Relaxed structures from a DFT study of Ag on Ga's site in GaP (F-43m)

They can include metastable forms and reference structures, such as a clean host or a free molecule. Learned potentials proposed many of the starting structures, and made any amorphous part.

A periodic cell (AgGa127P128, net moment 2 μB), relaxed in r2SCAN:
256
Lattice="-10.9039 10.9039 10.9039 10.9039 -10.9039 10.9039 10.9039 10.9039 -10.9039" pbc="T T T"
Ga 10.913 8.205 -8.205
P 12.269 6.824 -6.823
P 9.537 9.55 -6.83
Ga 5.453 5.454 -5.453
Ga 10.903 5.46 -5.46
Ga 8.18 8.185 -5.462
Ga 8.174 13.627 -5.456
P 6.825 4.095 -4.095
P 12.265 4.095 -4.095
P 17.717 4.086 -4.086
P 4.09 6.815 -4.089
P 9.543 6.822 -4.096
P 6.813 9.542 -4.092
P 4.077 12.27 -4.079
P 9.54 12.265 -4.095
Ga 5.466 2.731 -2.73
Ga 10.903 2.73 -2.73
Ga 16.342 2.728 -2.728
Ga 2.73 5.448 -2.724
Ga 8.184 5.458 -2.73
Ga 13.625 5.457 -2.729
Ga 5.454 8.179 -2.727
Ga 10.905 8.183 -2.731
Ga 2.72 10.903 -2.718
Ga 8.177 10.905 -2.73
Ga 5.45 13.631 -2.725
Ga 2.724 16.367 -2.72
P 1.457 1.385 -1.387
P 6.825 1.365 -1.365
P 12.264 1.365 -1.365
P 17.698 1.366 -1.366
P 4.12 4.109 -1.367
P 9.544 4.094 -1.365
P 14.983 4.094 -1.365
P 1.364 6.808 -1.361
P 6.826 6.825 -1.366
P 12.264 6.821 -1.365
P 4.089 9.54 -1.362
P 9.543 9.545 -1.366
P 1.361 12.27 -1.359
P 6.815 12.267 -1.364
P 4.09 14.997 -1.362
P 1.366 17.735 -1.355
Ag 0 0.006 -0.002
Ga 5.465 0 0
Ga 10.904 0.001 0
Ga 16.343 0 0
Ga 2.763 2.735 -0.011
Ga 8.184 2.73 -0.001
Ga 13.624 2.73 0.001
Ga 19.046 2.734 0.009
Ga 0 5.44 0
Ga 5.471 5.465 0.001
Ga 10.904 5.458 0
Ga 16.338 5.464 -0.002
Ga 2.727 8.174 -0.001
Ga 8.184 8.186 0.001
Ga 0 10.904 0
Ga 5.452 10.904 0
Ga 2.727 13.634 0.001
Ga 0 16.368 0
P 1.452 -1.386 1.385
P 6.825 -1.364 1.365
P 12.264 -1.364 1.365
P 17.697 -1.366 1.367
P 4.11 1.367 1.365
P 9.544 1.365 1.365
P 14.983 1.365 1.365
P 20.352 1.384 1.388
P 1.366 4.072 1.353
P 6.825 4.094 1.364
P 12.264 4.094 1.365
P 17.689 4.107 1.367
P 4.09 6.811 1.362
P 9.543 6.821 1.365
P 1.361 9.538 1.359
P 6.815 9.542 1.364
P 4.089 12.268 1.362
P 1.364 15 1.36
Ga 5.465 -2.729 2.729
Ga 10.903 -2.729 2.729
Ga 16.341 -2.728 2.728
Ga 2.761 -0.007 2.733
Ga 8.184 0 2.729
Ga 13.624 0.001 2.729
Ga 19.043 0.009 2.736
Ga -0.011 2.699 2.699
Ga 5.466 2.728 2.728
Ga 10.905 2.73 2.73
Ga 16.342 2.73 2.73
Ga 2.724 5.441 2.719
Ga 8.183 5.457 2.729
Ga 13.624 5.458 2.73
Ga -0.001 8.173 2.721
Ga 5.45 8.177 2.725
Ga 10.903 8.183 2.731
Ga -2.72 10.903 2.718
Ga 2.72 10.905 2.719
Ga 8.177 10.903 2.73
Ga 0.001 13.635 2.721
Ga 5.453 13.629 2.727
Ga 2.73 16.361 2.723
P 6.824 -4.094 4.094
P 12.265 -4.094 4.094
P 17.716 -4.085 4.086
P 4.118 -1.366 4.106
P 9.544 -1.365 4.094
P 14.982 -1.364 4.094
P 1.366 1.355 4.073
P 6.825 1.365 4.093
P 12.264 1.365 4.094
P 17.687 1.367 4.108
P -1.366 4.081 4.081
P 4.091 4.086 4.085
P 9.543 4.095 4.095
P 14.983 4.095 4.094
P -4.09 6.815 4.089
P 1.361 6.808 4.081
P 6.814 6.816 4.09
P 12.265 6.822 4.096
P -1.36 9.539 4.083
P 4.078 9.539 4.08
P 9.54 9.544 4.095
P -4.077 12.269 4.078
P 1.361 12.269 4.083
P 6.814 12.267 4.092
P -1.361 15 4.082
P 4.09 14.994 4.088
Ga 2.729 -2.723 5.448
Ga 0 0 5.44
Ga 2.724 2.72 5.442
Ga 0 5.445 5.444
Ga -2.721 8.175 5.447
Ga 2.72 8.174 5.445
Ga -5.433 10.903 5.438
Ga 0 10.904 5.446
Ga 5.434 10.906 5.44
Ga -2.72 13.634 5.446
Ga 2.721 13.633 5.447
Ga 5.453 -5.453 5.453
Ga 10.904 -5.459 5.459
Ga 8.184 -2.73 5.458
Ga 13.624 -2.728 5.457
Ga 5.469 0.002 5.463
Ga 10.904 0 5.457
Ga 16.337 -0.001 5.465
Ga 8.183 2.729 5.457
Ga 13.624 2.73 5.458
Ga -5.453 5.454 5.453
Ga 5.451 5.451 5.45
Ga 10.904 5.46 5.46
Ga 8.174 8.181 5.456
Ga 8.18 13.623 5.463
P 12.27 -6.822 6.822
P 4.09 -4.088 6.814
P 9.542 -4.096 6.822
P 1.364 -1.36 6.808
P 6.825 -1.365 6.824
P 12.264 -1.365 6.82
P 4.09 1.363 6.811
P 9.543 1.365 6.82
P -4.09 4.089 6.815
P 1.361 4.082 6.808
P 6.814 4.09 6.815
P 12.265 4.097 6.822
P -6.813 6.819 6.818
P -1.361 6.81 6.809
P 4.08 6.81 6.809
P 9.538 6.824 6.823
P -4.079 9.54 6.81
P 1.36 9.539 6.81
P 6.786 9.538 6.798
P -6.783 12.271 6.794
P -1.36 12.269 6.81
P 4.079 12.269 6.81
P 9.538 12.258 6.831
Ga 10.917 -8.205 8.204
Ga 8.181 -5.463 8.185
Ga 5.454 -2.727 8.178
Ga 10.905 -2.731 8.183
Ga 2.727 -0.001 8.174
Ga 8.183 0.001 8.185
Ga -0.001 2.721 8.173
Ga 5.45 2.725 8.177
Ga 10.903 2.731 8.183
Ga -2.721 5.448 8.175
Ga 2.72 5.446 8.174
Ga 8.174 5.457 8.181
Ga -5.438 8.176 8.176
Ga 0.001 8.175 8.174
Ga 5.439 8.174 8.174
Ga 10.894 8.206 8.205
Ga -8.139 10.915 8.167
Ga -2.72 10.905 8.174
Ga 2.72 10.903 8.174
Ga 8.143 10.896 8.171
P 9.539 -6.832 9.549
P 6.814 -4.093 9.541
P 4.089 -1.362 9.54
P 9.542 -1.366 9.545
P 1.361 1.359 9.538
P 6.815 1.364 9.541
P -1.361 4.084 9.539
P 4.078 4.079 9.538
P 9.54 4.096 9.543
P -4.079 6.811 9.539
P 1.36 6.81 9.539
P 6.784 6.796 9.537
P -6.793 9.539 9.537
P -1.36 9.539 9.539
P 4.079 9.539 9.539
P 9.449 9.516 9.522
Ga 2.72 -2.719 10.903
Ga 8.177 -2.73 10.905
Ga 0 0 10.904
Ga 5.452 0 10.904
Ga -2.721 2.719 10.903
Ga 2.72 2.719 10.905
Ga 8.177 2.73 10.903
Ga -5.434 5.441 10.902
Ga 0 5.447 10.904
Ga 5.433 5.439 10.905
Ga -8.142 8.172 10.911
Ga -2.72 8.175 10.905
Ga 2.72 8.175 10.903
Ga 8.139 8.168 10.896
P 4.078 -4.079 12.269
P 9.54 -4.096 12.264
P 1.361 -1.359 12.27
P 6.815 -1.364 12.266
P -1.362 1.359 12.27
P 4.089 1.362 12.268
P 9.543 1.366 12.262
P -4.079 4.08 12.269
P 1.36 4.084 12.269
P 6.813 4.093 12.266
P -6.786 6.798 12.27
P -1.36 6.81 12.269
P 4.079 6.81 12.268
P 9.537 6.83 12.258
Ga 8.174 -5.456 13.627
Ga 5.45 -2.725 13.63
Ga 2.727 0.001 13.634
Ga 0.001 2.721 13.635
Ga 5.454 2.727 13.629
Ga -2.72 5.446 13.634
Ga 2.721 5.448 13.632
Ga 8.179 5.462 13.623
P 4.091 -1.362 14.996
P 1.364 1.361 14.999
P -1.362 4.082 15
P 4.09 4.089 14.993
Ga 2.724 -2.719 16.366
Ga 0 0 16.368
Ga 2.731 2.724 16.359
P 1.367 -1.353 17.735

A periodic cell (AgGa127P128), relaxed in r2SCAN:
256
Lattice="-10.9039 10.9039 10.9039 10.9039 -10.9039 10.9039 10.9039 10.9039 -10.9039" pbc="T T T"
P 12.219 9.455 -9.455
Ga 8.232 10.917 -8.177
Ga 10.909 8.111 -8.11
P 6.823 6.813 -6.813
P 12.272 6.761 -6.761
P 9.548 9.527 -6.795
P 6.832 12.269 -6.81
Ga 5.453 5.453 -5.453
Ga 5.464 10.903 -5.453
Ga 10.901 5.416 -5.416
Ga 8.18 8.172 -5.439
Ga 13.627 8.168 -5.439
P 6.805 4.084 -4.084
P 12.273 4.064 -4.064
P 9.538 6.803 -4.076
P 14.996 6.808 -4.08
P 6.818 9.54 -4.083
P 12.265 9.536 -4.079
P 4.094 12.265 -4.092
Ga 5.431 2.723 -2.723
Ga 10.902 2.71 -2.71
Ga 16.388 2.715 -2.714
Ga 8.171 5.443 -2.718
Ga 13.638 5.44 -2.717
Ga 5.451 8.179 -2.724
Ga 10.904 8.169 -2.719
Ga 8.18 10.904 -2.721
Ga 5.451 13.628 -2.723
P 6.792 1.359 -1.359
P 12.274 1.355 -1.355
P 17.77 1.354 -1.354
P 4.07 4.093 -1.365
P 9.534 4.079 -1.357
P 15.012 4.079 -1.359
P 6.808 6.811 -1.361
P 12.27 6.805 -1.359
P 4.088 9.543 -1.363
P 9.541 9.537 -1.36
P 6.815 12.267 -1.36
P 4.085 14.987 -1.363
Ag 0.004 -0.001 0.001
Ga 5.415 0 0.001
Ga 10.903 0 0
Ga 16.392 -0.001 0.001
Ga 2.671 2.726 -0.014
Ga 8.163 2.719 -0.001
Ga 13.644 2.719 0.001
Ga 10.903 5.441 0.001
Ga -0.001 5.463 0.001
Ga 5.439 5.45 0.001
Ga 2.723 8.182 0
Ga 8.176 8.173 0.001
Ga 13.631 8.173 0
Ga -0.001 10.904 0
Ga 5.451 10.903 0
Ga 2.723 13.625 0.001
Ga -0.001 16.344 0.001
Ga 5.438 16.357 0
Ga 2.671 19.082 0.013
P 6.792 -1.36 1.36
P 12.274 -1.356 1.356
P 17.77 -1.355 1.355
P -1.316 1.445 1.447
P 4.036 1.355 1.355
P 9.532 1.355 1.356
P 15.014 1.359 1.36
P 1.354 4.107 1.377
P 6.795 4.079 1.36
P 12.272 4.079 1.359
P -1.363 6.824 1.368
P 4.085 6.82 1.364
P 9.537 6.805 1.36
P 1.362 9.543 1.367
P 6.815 9.54 1.361
P 12.266 9.537 1.361
P -1.363 12.264 1.367
P 4.088 12.264 1.364
P 1.361 14.983 1.368
P 6.808 14.996 1.362
P -1.356 17.699 1.376
P 4.069 17.715 1.366
Ga 5.431 -2.724 2.724
Ga 10.902 -2.711 2.711
Ga 16.388 -2.715 2.715
Ga 2.671 -0.013 2.726
Ga 8.163 -0.001 2.72
Ga 13.644 0.001 2.72
Ga 5.418 2.714 2.715
Ga 10.904 2.71 2.711
Ga 16.375 2.723 2.724
Ga 8.168 5.44 2.718
Ga 13.636 5.443 2.719
Ga -2.724 5.464 2.736
Ga 2.723 5.464 2.732
Ga -0.002 8.184 2.735
Ga 5.451 8.179 2.724
Ga 10.902 8.169 2.72
Ga -2.728 10.903 2.731
Ga 2.727 10.904 2.731
Ga 8.18 10.903 2.722
Ga 0 13.623 2.735
Ga 5.451 13.627 2.725
Ga -2.724 16.343 2.732
Ga 2.723 16.343 2.736
Ga -0.008 2.792 2.792
P 6.805 -4.085 4.085
P 12.273 -4.065 4.065
P 4.069 -1.366 4.093
P 9.534 -1.358 4.08
P 15.012 -1.36 4.079
P 1.354 1.376 4.109
P 6.795 1.359 4.079
P 12.272 1.358 4.08
P -1.37 4.141 4.142
P 4.08 4.09 4.091
P 9.534 4.064 4.065
P 15.002 4.084 4.085
P -4.094 6.823 4.095
P 1.364 6.827 4.101
P 6.81 6.808 4.081
P 12.268 6.803 4.077
P -1.367 9.544 4.099
P 4.095 9.542 4.093
P 9.541 9.536 4.08
P 1.366 12.263 4.099
P 6.818 12.267 4.084
P -1.366 14.98 4.101
P 4.092 14.984 4.096
Ga 10.901 -5.417 5.417
Ga 8.17 -2.719 5.444
Ga 13.638 -2.718 5.441
Ga 10.903 0 5.442
Ga 8.168 2.717 5.441
Ga 13.636 2.718 5.444
Ga 10.906 5.416 5.417
Ga 8.179 8.168 5.44
Ga 13.626 8.172 5.44
Ga 5.453 -5.454 5.454
Ga -0.001 -0.001 5.464
Ga 5.439 0 5.451
Ga -2.725 2.735 5.465
Ga 2.723 2.731 5.465
Ga -5.454 5.453 5.454
Ga 0.002 5.487 5.488
Ga 5.45 5.45 5.451
Ga -2.736 8.186 5.464
Ga 2.732 8.185 5.461
Ga -0.001 10.903 5.462
Ga 5.464 10.904 5.454
Ga -2.733 13.622 5.461
Ga 2.735 13.621 5.464
P 6.823 -6.814 6.814
P 12.272 -6.762 6.762
P 9.538 -4.077 6.803
P 14.996 -4.08 6.809
P 6.808 -1.362 6.812
P 12.27 -1.36 6.806
P -1.363 1.367 6.824
P 4.085 1.363 6.821
P 9.537 1.359 6.806
P -4.094 4.095 6.824
P 1.364 4.1 6.828
P 6.81 4.08 6.809
P 12.268 4.076 6.804
P -1.37 6.839 6.84
P 4.098 6.819 6.82
P 9.534 6.762 6.762
P 14.984 6.813 6.814
P -4.109 9.544 6.825
P 1.368 9.545 6.825
P 6.833 9.538 6.812
P 12.258 9.528 6.797
P -1.37 12.261 6.825
P 4.108 12.263 6.825
Ga 10.911 -8.112 8.112
Ga 10.896 8.112 8.112
Ga 8.18 -5.44 8.173
Ga 13.627 -5.44 8.169
Ga 5.451 -2.725 8.18
Ga 10.904 -2.72 8.17
Ga 2.723 -0.001 8.183
Ga 8.175 0 8.174
Ga 13.631 -0.001 8.174
Ga -0.002 2.734 8.184
Ga 5.451 2.723 8.18
Ga 10.902 2.72 8.17
Ga 8.179 5.439 8.169
Ga 13.626 5.44 8.173
Ga -2.736 5.463 8.187
Ga 2.732 5.46 8.186
Ga -5.486 8.189 8.189
Ga 0 8.193 8.194
Ga 5.471 8.18 8.181
Ga -2.741 10.904 8.185
Ga 2.74 10.902 8.185
Ga 8.232 10.89 8.179
P 12.22 -9.457 9.457
P 9.549 -6.797 9.528
P 6.818 -4.084 9.541
P 12.265 -4.08 9.537
P 4.088 -1.364 9.544
P 9.541 -1.361 9.537
P 1.362 1.366 9.544
P 6.815 1.36 9.541
P 12.266 1.36 9.538
P -1.367 4.098 9.545
P 4.094 4.092 9.543
P 9.541 4.079 9.537
P -4.109 6.824 9.545
P 1.368 6.824 9.546
P 6.832 6.81 9.539
P 12.258 6.796 9.528
P -6.868 9.549 9.549
P -1.372 9.548 9.548
P 4.11 9.544 9.545
P 9.588 9.456 9.459
Ga 8.232 -8.179 10.918
Ga 5.464 -5.454 10.904
Ga 8.18 -2.722 10.905
Ga -0.001 0 10.904
Ga 5.451 0 10.904
Ga -2.728 2.73 10.903
Ga 2.727 2.73 10.905
Ga 8.18 2.721 10.904
Ga -0.001 5.462 10.904
Ga 5.463 5.453 10.905
Ga -2.741 8.184 10.905
Ga 2.74 8.184 10.903
Ga 8.231 8.177 10.89
P 6.833 -6.812 12.27
P 4.095 -4.093 12.265
P 6.815 -1.361 12.268
P -1.363 1.366 12.265
P 4.088 1.363 12.265
P 1.366 4.098 12.264
P 6.818 4.083 12.268
P -1.369 6.824 12.262
P 4.108 6.825 12.264
Ga 5.451 -2.724 13.629
Ga 2.723 0 13.626
Ga 0.001 2.734 13.624
Ga 5.451 2.724 13.628
Ga -2.733 5.46 13.623
Ga 2.735 5.463 13.622
P 4.085 -1.364 14.988
P 1.361 1.367 14.984
P 6.808 1.361 14.997
P -1.366 4.1 14.981
P 4.093 4.095 14.984
Ga -0.001 0 16.345
Ga -2.724 2.731 16.344
Ga 2.723 2.735 16.344
Ga 5.439 -0.001 16.357
P -1.355 1.376 17.7
P 4.07 1.365 17.715
Ga 2.671 0.014 19.082

A periodic cell (AgGa127P128), relaxed in HSE06:
256
Lattice="-10.9302 10.9302 10.9302 10.9302 -10.9302 10.9302 10.9302 10.9302 -10.9302" pbc="T T T"
P 12.236 9.474 -9.474
Ga 8.257 10.941 -8.197
Ga 10.927 8.122 -8.122
P 6.839 6.829 -6.829
P 12.302 6.777 -6.776
P 9.571 9.549 -6.808
P 6.854 12.299 -6.83
Ga 5.465 5.466 -5.466
Ga 13.659 8.188 -5.452
Ga 5.479 10.93 -5.468
Ga 10.926 5.428 -5.428
Ga 8.197 8.191 -5.45
P 6.82 4.094 -4.094
P 12.303 4.074 -4.074
P 9.561 6.819 -4.085
P 15.032 6.826 -4.09
P 6.834 9.564 -4.092
P 12.295 9.559 -4.088
P 4.106 12.294 -4.104
Ga 5.442 2.73 -2.73
Ga 10.928 2.717 -2.717
Ga 16.43 2.721 -2.721
Ga 8.189 5.456 -2.724
Ga 13.672 5.453 -2.724
Ga 5.464 8.2 -2.73
Ga 10.931 8.188 -2.725
Ga 8.2 10.93 -2.727
Ga 5.465 13.661 -2.731
P 6.807 1.363 -1.362
P 12.305 1.359 -1.359
P 17.817 1.358 -1.358
P 4.075 4.1 -1.368
P 9.557 4.089 -1.361
P 15.05 4.088 -1.363
P 6.823 6.827 -1.364
P 12.3 6.821 -1.362
P 4.097 9.567 -1.367
P 9.564 9.559 -1.363
P 6.832 12.297 -1.364
P 4.095 15.022 -1.367
Ag 0.002 0 0
Ga 5.426 0 0
Ga 10.93 0 0
Ga 16.434 0 0
Ga 2.672 2.733 -0.011
Ga 8.181 2.725 -0.001
Ga 13.678 2.725 0.001
Ga -0.001 5.48 0
Ga 5.45 5.462 0
Ga 10.93 5.454 0
Ga 2.729 8.203 0
Ga 8.195 8.192 0.001
Ga 13.665 8.192 0
Ga -0.001 10.93 0
Ga 5.465 10.93 0
Ga 2.729 13.657 0
Ga -0.001 16.381 0
Ga 5.45 16.399 0
Ga 2.672 19.127 0.01
P 6.807 -1.362 1.363
P 12.305 -1.359 1.359
P 17.817 -1.358 1.358
P 4.042 1.358 1.358
P 9.554 1.359 1.359
P 15.053 1.363 1.363
P 1.358 4.123 1.381
P 6.81 4.088 1.363
P 12.302 4.089 1.361
P -1.366 6.842 1.371
P 4.096 6.839 1.367
P 9.559 6.821 1.362
P 1.365 9.567 1.371
P 6.832 9.564 1.364
P 12.296 9.559 1.363
P -1.367 12.294 1.371
P 4.097 12.294 1.367
P 1.365 15.018 1.371
P 6.823 15.034 1.364
P -1.36 17.738 1.381
P 4.075 17.76 1.369
P -1.306 1.455 1.456
Ga 5.442 -2.73 2.73
Ga 10.928 -2.717 2.717
Ga 16.43 -2.721 2.722
Ga 2.672 -0.01 2.733
Ga 8.181 -0.001 2.725
Ga 13.678 0.001 2.725
Ga 5.429 2.722 2.722
Ga 10.931 2.717 2.717
Ga 16.417 2.73 2.73
Ga -2.73 5.479 2.742
Ga 2.732 5.48 2.739
Ga 8.187 5.453 2.724
Ga 13.67 5.456 2.724
Ga -0.002 8.205 2.742
Ga 5.465 8.2 2.731
Ga 10.929 8.188 2.726
Ga -2.736 10.93 2.738
Ga 2.735 10.931 2.738
Ga 8.2 10.93 2.727
Ga 0 13.656 2.742
Ga 5.464 13.661 2.73
Ga -2.733 16.38 2.739
Ga 2.729 16.382 2.742
Ga 0.002 2.808 2.808
P 6.82 -4.094 4.094
P 12.303 -4.074 4.074
P 4.075 -1.368 4.1
P 9.557 -1.361 4.089
P 15.05 -1.363 4.088
P 1.358 1.381 4.123
P 6.81 1.363 4.088
P 12.302 1.361 4.089
P 4.09 4.101 4.101
P 9.557 4.074 4.074
P 15.039 4.094 4.094
P -4.103 6.84 4.105
P 1.368 6.845 4.112
P 6.827 6.826 4.09
P 12.299 6.819 4.085
P -1.371 9.568 4.11
P 4.106 9.566 4.104
P 9.564 9.559 4.088
P 1.37 12.293 4.11
P 6.834 12.297 4.092
P -1.369 15.016 4.112
P 4.102 15.02 4.105
P -1.373 4.154 4.154
Ga 10.926 -5.428 5.428
Ga 10.934 5.428 5.428
Ga 5.465 -5.466 5.466
Ga 8.189 -2.724 5.456
Ga 13.672 -2.723 5.453
Ga -0.001 0 5.48
Ga 5.45 0 5.462
Ga 10.93 0 5.454
Ga -2.73 2.742 5.479
Ga 2.732 2.739 5.48
Ga 8.187 2.724 5.453
Ga 13.67 2.724 5.456
Ga -5.466 5.466 5.466
Ga 0.003 5.502 5.502
Ga 5.464 5.464 5.464
Ga -2.743 8.207 5.477
Ga 2.74 8.206 5.474
Ga 8.2 8.189 5.452
Ga 13.662 8.191 5.45
Ga -0.001 10.93 5.476
Ga 5.479 10.93 5.468
Ga -2.741 13.655 5.474
Ga 2.742 13.654 5.477
P 6.839 -6.829 6.829
P 12.302 -6.776 6.776
P 9.561 -4.085 6.819
P 15.032 -4.09 6.826
P 6.823 -1.364 6.827
P 12.3 -1.362 6.821
P -1.366 1.371 6.842
P 4.096 1.367 6.839
P 9.559 1.362 6.821
P -4.103 4.105 6.84
P 1.368 4.112 6.845
P 6.827 4.09 6.826
P 12.299 4.085 6.819
P 4.109 6.836 6.836
P 9.557 6.777 6.777
P 15.02 6.829 6.829
P 12.289 9.549 6.808
P -4.121 9.567 6.842
P 1.372 9.569 6.842
P 6.854 9.562 6.83
P -1.373 12.291 6.842
P 4.119 12.293 6.842
P -1.374 6.856 6.856
Ga 10.927 -8.122 8.122
Ga 10.932 8.123 8.123
Ga 8.197 -5.45 8.191
Ga 13.659 -5.452 8.188
Ga 5.464 -2.73 8.2
Ga 10.931 -2.725 8.188
Ga 2.729 0 8.203
Ga 8.195 0.001 8.192
Ga 13.665 -0.001 8.192
Ga -0.002 2.742 8.205
Ga 5.465 2.731 8.2
Ga 10.929 2.726 8.188
Ga -2.743 5.477 8.207
Ga 2.74 5.474 8.206
Ga 8.2 5.452 8.188
Ga 13.662 5.45 8.191
Ga -5.501 8.209 8.209
Ga 0.001 8.214 8.214
Ga 5.487 8.2 8.2
Ga -2.749 10.931 8.205
Ga 2.748 10.929 8.205
Ga 8.257 10.92 8.197
P 12.236 -9.474 9.474
P 9.571 -6.808 9.549
P 12.288 6.808 9.549
P 9.624 9.475 9.475
P 6.834 -4.092 9.564
P 12.295 -4.088 9.559
P 4.097 -1.367 9.567
P 9.564 -1.363 9.559
P 1.365 1.371 9.567
P 6.832 1.364 9.564
P 12.296 1.363 9.559
P -1.371 4.11 9.568
P 4.106 4.104 9.566
P 9.564 4.088 9.559
P -4.121 6.842 9.567
P 1.372 6.842 9.569
P 6.854 6.83 9.562
P -6.888 9.573 9.573
P -1.376 9.571 9.571
P 4.122 9.568 9.568
Ga 8.257 -8.197 10.941
Ga 5.479 -5.468 10.93
Ga 8.2 -2.727 10.93
Ga -0.001 0 10.93
Ga 5.465 0 10.93
Ga -2.736 2.738 10.93
Ga 2.735 2.738 10.931
Ga 8.2 2.727 10.93
Ga -0.001 5.476 10.93
Ga 5.479 5.468 10.93
Ga -2.749 8.205 10.931
Ga 2.748 8.205 10.929
Ga 8.257 8.197 10.92
P 6.854 -6.83 12.299
P 4.106 -4.104 12.294
P 6.832 -1.364 12.297
P -1.367 1.371 12.294
P 4.097 1.367 12.294
P 1.37 4.11 12.293
P 6.834 4.092 12.297
P -1.373 6.842 12.291
P 4.119 6.842 12.293
Ga 5.465 -2.731 13.661
Ga 2.729 0 13.657
Ga 0 2.742 13.656
Ga 5.464 2.73 13.661
Ga -2.741 5.474 13.655
Ga 2.742 5.477 13.654
P 4.096 -1.367 15.022
P 1.365 1.371 15.018
P 6.823 1.364 15.034
P -1.369 4.112 15.016
P 4.102 4.105 15.02
Ga -0.001 0 16.381
Ga 5.45 0 16.398
Ga -2.733 2.739 16.38
Ga 2.729 2.742 16.382
P -1.359 1.381 17.738
P 4.075 1.369 17.76
Ga 2.672 0.011 19.127
